First-principles data

1. B2 YAu (No. 221), (110) facet, 5.1 Å film: revPBE average DOS within approximately ±0.2 eV of the Fermi level 0.971 states/eV per atom
2. CrNi₃ (No. 187), (11-20) facet, 7.4 Å film: MEAM (force field) surface energy σ 1.97 J/m^2
3. CdGeCl₆ (No. 146), ultrathin sheet, 2 layers: HSE06@PBE theoretical minimum vertical band gap 3.827 eV
4. Hf₅ZrAlGaN₂ (No. 8): DFT-PBEsol heat of formation -1.11 eV per atom